Simulation summary

formula  symmetry  system  theory  remark  substitution energy E_sub [eV]
SrN6  Fddd  S on the N site (S_N) (3-fold site), 1/36 substitution  PBEsol+D3(BJ)  doubtful: it includes the strain energy of another functional's geometry  1.14
CrCuAl2  P4/mmm  Ni on the Cr site (Ni_Cr), 1/8 substitution  r2SCAN meta-GGA  doubtful  -0.86
Y2ScAlO6  P21/c  La on the Y site (La_Y), 1/8 substitution  PET-OMat-S (machine-learned potential)  -  0.38
La3In4Ge  I4/mcm  Si on the Ge site (Si_Ge), 1/4 substitution  r²SCAN+SOC  -  0.51
L12 FePt3  -  Rh on the Fe site (Rh_Fe), 1/8 substitution  DFT (PBEsol)  not the ground state  0.47
CdZn3Te4  R3m  Ga on the Cd site (Ga_Cd), 1/4 substitution  r²SCAN+SOC  doubtful: it includes the strain energy of another functional's geometry  1.18
MgO2  Pa-3  Pd on the Mg site (Pd_Mg), 1/16 substitution  r2SCAN meta-GGA  -  5.85
B5N3P2  Imm2  Si substituting for B (next to 4 N), 1 in 35  r²SCAN+rVV10  -  1.61
TaIr2  Pnma  Nb on the Ta site (Nb_Ta), 1/8 substitution  r2SCAN meta-GGA  -  0.23
3R delafossite YCuO2  -  Mn on the Cu site (Mn_Cu), 1/7 substitution  DFT (PBEsol)  -  0.20
Co4GaSe8  I-4m2  Te on the Se site (Te_Se) (4-fold site), 1/16 substitution  DFT-LDA  doubtful: it includes the strain energy of another functional's geometry  0.55
HfGa7  Fm-3m  Sn substituting for Ga (next to 12 Ga), 1 in 28  DFT-LDA  doubtful: it includes the strain energy of another functional's geometry  0.54